1. Y₆IrSn₂ (space group P6̄2m): DFT-r2SCAN plasma frequency 1.84 eV, rms Fermi velocity 2.12 ×10⁵ m/s, resistivity times mean free path 36.4 ×10⁻¹⁶ Ω m², lowest plasma frequency 1.55 eV, highest plasma frequency 2.31 eV, resistivity times mean free path along best axis 25.3 ×10⁻¹⁶ Ω m²
2. Ga2PoSe2 (space group I41md): r2SCAN shifted to the HSE06 gap + spin-orbit coupling refractive index at 589 nm (across c) 3.33, refractive index at 589 nm (along c) 3.17
3. C₈H₃₀N₄O₂₄Sc₂ (space group P1̄): r2SCAN+rVV10 distance to the next valence band 0.01 eV
4. CoPt8Cu2 (space group C2/m): DFT-r2SCAN quadrupole coupling size (Cu) 4.94 MHz, highest NQR line (Cu) 2.74 MHz
5. TaV₅Ir₂ (space group P4̄m2): DFT-r2SCAN elastic constant (C11) 492 GPa, elastic constant (C12) 140 GPa, elastic constant (C13) 138 GPa, elastic constant (C33) 474 GPa, elastic constant (C44) 108 GPa, elastic constant (C66) 110 GPa
6. LaNiPoO₆ (space group C2): r2SCAN+U sizes of spin moments (with spin-orbit coupling, Ni) 0.97 μB, net spin moment (with spin-orbit coupling) 1.00 μB per formula unit
7. Y₃Ni₂Al₇ (space group R3̄m): DFT-r2SCAN reflectance (450 nm) 54 %, reflectance (550 nm) 53 %, reflectance (633 nm) 52 %, reflectance (650 nm) 51 %
8. ScGaO₃ (space group P6₃cm): r2SCAN shifted to the HSE06 gap refractive index at long wavelengths 1.96, electronic permittivity 3.85, refractive index at 589 nm 2.00, birefringence at long wavelengths 0.022, birefringence at 589 nm 0.021, Abbe number 40